DFT results

[transition-state theory on optB88-vdW//r2SCAN+rVV10 (no better than guessing on published processes)] pristine TiN(100) compared to amorphous Si3N4 bearing NH2 (4.3 nm⁻²) and NH (4.3 nm⁻²), initial uptake of tricarbonyl(2,3-dimethylbutadiene)ruthenium after the inhibitor 3-hexyne (100 Pa; a full layer wherever it stays), precursor partial pressure 10 Pa (remark: r2SCAN+rVV10 missed its lab check on sticking probabilities; first steps on ideal surfaces, not a film's selectivity; one patch of a glass that a learned potential made; the limits are for a further step that takes 1 s or no time; the slab has a lower form; this approach missed its lab check on selectivity; uptake on TiN(100) is rough): lower limit of log10 of the uptake rate on TiN(100) over that on Si3N4 (150 °C) = -12.8, lower limit of log10 of the uptake rate on TiN(100) over that on Si3N4 (250 °C) = -13.4, lower limit of log10 of the uptake rate on TiN(100) over that on Si3N4 (350 °C) = -13.8, upper limit of log10 of the uptake rate on TiN(100) over that on Si3N4 (150 °C) = -10.7, upper limit of log10 of the uptake rate on TiN(100) over that on Si3N4 (250 °C) = -9.1, upper limit of log10 of the uptake rate on TiN(100) over that on Si3N4 (350 °C) = -8.1